Calculated properties

Compound; Symmetry; Functional; Remark; Result
CsLiFeCl4; P-1; r2SCAN+U+rVV10; -; "electron effective mass for density of states calculations 13 m0; Nc at 300 K 1.2e+21 per cm³; energy offset of the next same-spin conduction band 0.01 eV; mdh* 15 m0; effective density of states in the valence band at 300 K 1.5e+21 per cm³; splitting between the top valence band and the next same-spin band 0.10 eV"
MnRuBe4; F-43m; r²SCAN; -; "Im ε_inter at ħω = 0.5 eV 44; Im ε_inter at ħω = 0.75 eV 38; Im ε_inter at ħω = 1 eV 29; Im ε_inter at ħω = 1.25 eV 25; Im ε_inter at ħω = 1.5 eV 17; Im ε_inter at ħω = 2 eV 24"
La5Ga3; I4/mcm; r²SCAN; -; magnetization M 0.05 Bohr magnetons per atom
CaAu6Al; P4/mmm; r²SCAN; -; "ε1 at 633 nm -15; optical dielectric constant (imaginary part, 633 nm) 11"
BaCuPdF6; C2; r²SCAN; -; "NN Cu–F separation 1.92 Å; NN Pd–F separation 2.14 Å; NN Ba–F separation 2.58 Å"
Pb4Ti3TeO13; R3m; r²SCAN; -; "distance to the convex hull 0.0 meV/atom; E_coh 5.25 eV atom⁻¹; mass per unit volume 7.81 g/cm^3; E_form (SOC) -2.114 eV atom⁻¹"
RhPdZnGa; F-43m; r²SCAN; -; "absorption cross section per unit volume of a small sphere in water from 400 to 700 nm 22 μm²/μm³; absorption cross section per unit volume of a small sphere in water from 700 to 1350 nm 8.0 μm²/μm³"
Cu4GaTe5; R3m; r2SCAN+rVV10; -; "Vzz(Ga) -5.27 ×10²¹ V/m²; electric field gradient asymmetry η at the gallium nucleus 0.00; modulus of the gallium nuclear quadrupole coupling e²Qq/h 21.8 MHz; highest-frequency Ga NQR line 10.9 MHz"
Au6GaGe; P-1; r²SCAN; -; "ε1 at 633 nm -21; optical dielectric constant (imaginary part, 633 nm) 20"
Rb2Mn3O4; C2/c; r2SCAN+U; -; magnetization M 0.00 Bohr magnetons per atom
Ba3CuTe2O9; P-3m1; r²SCAN; -; N(EF) with SOC 0.09 per eV per atom
Ca2Ir2ZnAl3; Cm; r²SCAN; -; "Im ε_inter at ħω = 3 eV 9.4; Im ε_inter at ħω = 5 eV 4.3"
BaLaAgTe2Se; Cmcm; r2SCAN+rVV10; -; "distance to the convex hull 0.0 meV/atom; E_coh 4.56 eV atom⁻¹; mass per unit volume 6.24 g/cm^3; E_form (SOC) -1.667 eV atom⁻¹"
Hf2CuGe4; Cmcm; r²SCAN; -; "Im ε_inter at ħω = 3 eV 19; Im ε_inter at ħω = 5 eV 13"
C16H16ClNO3S; P21; r2SCAN+rVV10; -; average electron effective mass 16.00 m0
Lu2Fe3Si5; P4/mnc; r²SCAN; -; "NN Fe–Si separation 2.29 Å; NN Lu–Si separation 2.70 Å"
C10H24Br6Ga2P2; P-1; r2SCAN+rVV10 shifted to the HSE06 gap; -; "lowest photon energy with direct absorption coefficient α_dir ≥ 1 μm⁻¹ 5.37 eV; calculated offset of the absorption onset above the band gap 0.01 eV; lowest photon energy with direct absorption coefficient α_dir ≥ 10 μm⁻¹ 5.70 eV; α_direct at λ = 589 nm 0.00 per μm; theoretical maximum power conversion efficiency of a 0.5 μm thick solar cell from direct absorption 0.0 %"
CdTe; P6_3/m; r2SCAN+rVV10; -; "mean net atomic charge of Cd from Bader analysis 0.63 e; mean net atomic charge of Te from Bader analysis -0.63 e"
Al2O3; Cmc2_1; r²SCAN; -; "3p-projected electron count per Al site in the occupied bands 0.7; occupied Al 3p band center relative to the valence band maximum -3.39 eV; 2p-projected electron count per O site in the occupied bands 5.2; occupied O 2p band center relative to the valence band maximum -2.62 eV"
K3LiU2S6; C2/m; HSE06; -; calculated energy band gap 2.39 eV
BaSrRhAs; Amm2; r2SCAN+rVV10; -; "CIELAB lightness 75; CIELAB a* 2; CIE b* 10; colour coordinate C* (CIELAB) 10"
Y4Ag3Ga; R-3m; r²SCAN; -; atomic volume 23.6 Å^3/atom
NbS2I2; C2/m; r2SCAN+rVV10; -; "avg. Bader vol. (Nb) 13.2 Å^3; avg. Bader vol. (S) 24.4 Å^3; avg. Bader vol. (I) 40.3 Å^3"
Ca5As2OS; Cmc2_1; r2SCAN+SOC; -; "valence-band spin splitting 1 meV; k-linear spin-splitting coefficient of the valence band 0.08 eV Å; spin-splitting energy ΔE (CB) 0.00 meV"
Au3F8; P2_1/c; r2SCAN+rVV10; -; bulk elastic modulus 33 GPa
Ca5GeBr12; C2/m; HSE06; -; calculated band gap in the presence of spin-orbit coupling 4.46 eV
HgNF; P21/c; r2SCAN+SOC; -; r2SCAN band gap with spin-orbit coupling 2.34 eV
Ag2PdAlF6; P-1; r²SCAN; -; magnetization M 0.00 Bohr magnetons per atom
Sr3Pd7Cu2; R-3m; r²SCAN; -; "unscreened intraband plasma energy 3.01 eV; minimum Drude plasma frequency over polarization directions 2.49 eV; first (lowest) plasmon energy 8.06 eV; plasmonic quality factor −ε1/ε2 at 633 nm 0.14; solar-weighted absorptance of an optically thick sample 43 %; daylight transmittance of a 10 nm film 24 %"
LiY3GeS7; P6_3; r2SCAN shifted to the HSE06 gap; -; "long-wavelength refractive index 2.52; high-frequency dielectric constant 6.36; refractive index n (λ = 589 nm) 2.66; long-wavelength Δn 0.039; birefringence at a wavelength of 589 nm 0.047; V-number 14"
Sr6NiZn; Amm2; r²SCAN; elastically unstable; "elastic stiffness constant C44 2.4 GPa; elastic stiffness constant C55 -4.9 GPa; elastic stiffness constant C66 8.9 GPa"
half-Heusler GdPtBi; -; r2SCAN+rVV10; -; absolute value of the spin moment μS at the Gd site (SOC included) 7.02 μ_B